{"compound": "MgBeF₄", "space_group": "I4₁/a, no. 88", "method": "HSE06 hybrid DFT", "ΔE_f [eV/atom]": -3.44}
{"compound": "(101̄4)-oriented La₂O₃ surface", "space_group": "R3̄c, no. 167", "method": "r2SCAN meta-GGA", "specific surface energy [J m-2]": 0.95}